Simulation summary

Q: What does HSE06 on r2SCAN geometries give for an H atom (neighbours In at 1.86 Å (which has 5 O), In at 2.09 Å (4 O); nearest O at 2.53 and 2.59 Å) at interstitial H (charge -1; as H on metal; nearest metals In at 1.9 Å, In at 2.1 Å, Ga at 3.1 Å, Ga at 3.1 Å and Zn at 3.4 Å) in reduced-density amorphous InGaZnO4 (ρ = 5.24 g cm⁻³) (remark: such values missed their lab check, which had only other elements; a learned potential made the glass; usually not the lowest form at this charge)?
A: The C_Q(²H) is 0.033 MHz and the asymmetry parameter of the nuclear quadrupole interaction is 0.88.